Computed values

r²SCAN predicts that Ta₄InSiC₂ in P-6m2, No. 187 (remark: metallic, and in good metals electrons carry most of the heat) has a ratio of bulk to shear moduli (K/G) of 2.03, a longitudinal wave velocity of 5.20 km s⁻¹, a speed of sound (transverse waves) of 2.83 km s⁻¹, a mean sound speed of 3.16 km s⁻¹, a Debye characteristic temperature of 385 K and a κL,min of 1.0 W/(m·K).

r²SCAN gives Ni2Cu6Au in R-3m a volume per atom of 12.0 Å3/atom.

r²SCAN gives Sc₂HfP in Cmcm, No. 63 a Drude plasma frequency of 2.67 eV, a root-mean-square Fermi velocity of 2.92 ×10⁵ m/s, a resistivity–mean free path product (ρλ) of 21.0 ×10⁻¹⁶ Ω m², a minimum plasma energy ħω_p of 1.13 eV, a largest principal value of ωp of 3.51 eV and a ρλ product along the best axis of 11.8 ×10⁻¹⁶ Ω m².

r²SCAN predicts that Ti₃PdPt₂In₂Al in Amm2, No. 38 has a stiffness matrix element C11 of 182 GPa, a stiffness matrix element C12 of 108 GPa, a stiffness matrix element C13 of 116 GPa, a stiffness matrix element C22 of 259 GPa, a stiffness matrix element C23 of 118 GPa and a stiffness matrix element C33 of 248 GPa.

r²SCAN predicts that CuAu2Zn in I4/mmm has a Cu 3d orbital occupancy per atom of 9.8, an EF-referenced center of mass of the occupied Cu 3d partial DOS of -2.63 eV, an Au 5d orbital occupancy per atom of 9.8, an EF-referenced center of mass of the occupied Au 5d partial DOS of -4.97 eV, a Zn 3d orbital occupancy per atom of 10 and an EF-referenced center of mass of the occupied Zn 3d partial DOS of -7.80 eV.

r²SCAN gives LaAu₃Al in P6₃/mmc, No. 194 a density of states at the Fermi level of 0.74 per eV per atom.

r²SCAN+rVV10 gives Ba₃La₃MgSe₈ in R-3m, No. 166 an average atomic basin volume of barium from Bader analysis of 28.4 Å^3, an average atomic basin volume of lanthanum from Bader analysis of 22.8 Å^3, an average atomic basin volume of magnesium from Bader analysis of 6.8 Å^3 and an average atomic basin volume of selenium from Bader analysis of 40.2 Å^3.

r²SCAN+rVV10 predicts that BaAg₆Te₄ in Cm, No. 8 has an average atomic basin volume of silver from Bader analysis of 21.7 Å^3, an average atomic basin volume of barium from Bader analysis of 28.2 Å^3 and an average atomic basin volume of tellurium from Bader analysis of 34.5 Å^3.

r²SCAN gives Ag3Se2 in C2/m a volume per atom of 20.4 Å3/atom.

r²SCAN gives Y2HfZn6 in P6/mmm an E_coh with spin-orbit coupling of 2.91 eV/atom.

r²SCAN predicts that CaCuSi₃ in I4mm, No. 107 has a computed band-gap energy of 0.00 eV.

r²SCAN predicts that Zr₂Cu₂Sn in Cmmm, No. 65 has an interband part of Im ε(ω) at a photon energy of 0.5 eV of 46, an interband part of Im ε(ω) at a photon energy of 0.75 eV of 31, an interband part of Im ε(ω) at a photon energy of 1 eV of 32, an interband part of Im ε(ω) at a photon energy of 1.25 eV of 24, an interband part of Im ε(ω) at a photon energy of 1.5 eV of 25 and an interband part of Im ε(ω) at a photon energy of 2 eV of 21.